Simulation summary

- ThMn<sub>2</sub>Ge<sub>2</sub> (space group #139): r2SCAN, from the optical spectrum Drude plasma energy ħω_p 2.36 eV
- LaMn<sub>2</sub>Si<sub>2</sub> (space group #139): r2SCAN, from the optical spectrum Drude plasma energy ħω_p 2.45 eV
- ScCoSn (space group #62): r2SCAN, from the optical spectrum Drude plasma energy ħω_p 1.46 eV
- Mn<sub>6</sub>Fe<sub>7</sub> (space group #139): r2SCAN, from the optical spectrum Drude plasma energy ħω_p 3.43 eV
- HfPd (space group #63): r2SCAN, from the optical spectrum Drude plasma energy ħω_p 3.61 eV
- ThCo<sub>2</sub>Ga<sub>3</sub> (space group #191): r2SCAN, from the optical spectrum Drude plasma energy ħω_p 4.33 eV
- TaWSi<sub>4</sub> (space group #123): r2SCAN, from the optical spectrum Drude plasma energy ħω_p 3.98 eV
- ordered Hf<sub>0.8</sub>Zr<sub>0.2</sub>N (space group #87): r2SCAN, from the optical spectrum Drude plasma energy ħω_p 8.04 eV
- Fe<sub>4</sub>Zn<sub>9</sub> (space group #217): r2SCAN, from the optical spectrum Drude plasma energy ħω_p 4.31 eV
- Hf<sub>4</sub>PdCu (space group #65): r2SCAN, from the optical spectrum Drude plasma energy ħω_p 3.58 eV
- Zr5Si3N (space group P63/mcm), wavelength: 920, thickness: 10: r2SCAN, from the optical spectrum Drude plasma energy ħω_p 2.67 eV
- ordered Hf<sub>0.75</sub>Zr<sub>2.25</sub>O (space group #155): r2SCAN, from the optical spectrum Drude plasma energy ħω_p 1.67 eV
- NaCl-type thorium mononitride, wavelength: 633, thickness: 10: r2SCAN, from the optical spectrum Drude plasma energy ħω_p 6.67 eV
- Li<sub>2</sub>Sr<sub>2</sub>Mg<sub>15</sub> (space group #166): r2SCAN, from the optical spectrum Drude plasma energy ħω_p 4.20 eV
- Sc<sub>2</sub>ZrCd (space group #123): r2SCAN, from the optical spectrum Drude plasma energy ħω_p 3.29 eV
- CsCl-type LaIn: r2SCAN, from the optical spectrum Drude plasma energy ħω_p 3.19 eV